Simulation summary

| Formula | Space group | System | Method | Result |
|---|---|---|---|---|
| Bi2Sr6SbN | P2_1/c, #14 | - | r2SCAN+rVV10 | closest Sr–N contact distance 2.63 angstrom; closest Sr–Sb contact distance 3.15 angstrom; closest Sr–Bi contact distance 3.36 angstrom |
| Al2Cs2Sb2O7 | P-3m1, #164 | Mössbauer hyperfine parameters of 121Sb | r2SCAN | Sb isomer shift relative to InSb -1.16 mm/s; Sb quadrupole interaction eQV_zz 14.36 mm/s; principal EFG component Vzz at the Sb site -32.7 ×10²¹ V/m²; Sb-site field-gradient asymmetry parameter 0.00 |
| SnSr4Si3 | Pmm2, #25 | - | r2SCAN | principal EFG component Vzz at the Sn site -18.1 ×10²¹ V/m²; Sn-site field-gradient asymmetry parameter 0.57 |
| Rh5FeCr6 | Immm, #71 | - | r2SCAN | E_form -0.1 eV atom⁻¹ |